Computed values

rev-vdW-DF2//r2SCAN+rVV10 gives the reaction Y-O-H* + SiH(NMe2)3 → Y-O-SiH(NMe2)2* + HNMe2 (next cycle's ligand exchange; following O-H* + YCp3 → O-Y(C5H5)2* + CpH and then O-Y(C5H5)2* + H2O → O-Y(C5H5)(OH)* + CpH and then O-Y(C5H5)(OH)* + H2O → O-Y(OH)2* + CpH; the grafted Y is bonded to three O and one OH of the surface) on α-cristobalite SiO2(101) with a single-silanol surface concentration of 4.9 × 10¹⁴ cm⁻² (in-plane supercell area of 1.63 nm²) (remark: not checked against measurements; a surface group had already gained or lost an atom, unlike in the equation; the reference surface relaxed to a lower form; the starting fragment isn't quite the equation's) an adsorption energy before reaction (negative if bound) of -1.13 eV, a reaction energy (from the separated reactants to the separated products) of -0.78 eV, a reaction energy (from the separated reactants to the separated products, at the best site found) of -1.53 eV, a reaction energy (from the separated reactants to the adsorbed products, before desorption) of -1.06 eV and a desorption energy of the gaseous product of 0.28 eV.